First-principles data

Formula; Symmetry; System; Method; Result; experiment
CsLa2Br4Cl; #12; -; HSE06+D3; magnetization M 0.0 μB/atom; -
Na2TiO3; #15; -; r²SCAN; formation energy from the elements -2.6 eV per atom; Na2TiO3 (phase not stated): formation enthalpy = -1551.6 kJ/mol (298.15 K)
MgH2P2O5; #6; -; GGA-PBE; formation energy from the elements -1.8 eV per atom; -
Cu3BrCl2; #131; -; r²SCAN+rVV10; V/N 25 Å3/atom; -
CaMn2Ge2; #139; transition: Néel; r²SCAN; "magnetic disordering energy 159 meV per spin; proportion of spin magnitude preserved under magnetic disorder 100 %; pressure change on spin disordering 0.6 GPa"; -
VCr4ReAs2; #115; -; GGA-PBE; "mass per unit volume 9.73 g cm⁻³; E_compound − E_competing phases 150 meV/atom; cohesive energy E_c 4.50 eV per atom; density of states at the Fermi energy 0.84 per eV per atom"; -
AcPaO4; #166; -; r²SCAN; "mass per unit volume 9.69 g cm⁻³; cohesive energy E_c 7.49 eV per atom"; -
Au3AsI; #166; -; r²SCAN+D4; mass per unit volume 9.22 g cm⁻³; -
quadruple perovskite CaCu3Fe4O12; #204; j: 1.0, double counting: fixed, kelvin: 600; PBEsol+DMFT at 600 K with J = 1 eV and a fixed double counting, paramagnetic; "energy gap from paramagnetic DMFT 0.0 eV; largest persistent on-site moment along one axis in the paramagnetic DMFT solution 3.3 μ_B; largest instantaneous local magnetic moment along one axis from DMFT 3.52 μ_B"; -
NaNi2TeO6; #40; -; r²SCAN+rVV10; V/N 13 Å3/atom; -
cubic CdTe; #216; -; HSE06+D3; magnetization M 0.0 μB/atom; -
K2Ag3InTe4; #132; -; HSEsol; V/N 30 Å3/atom; -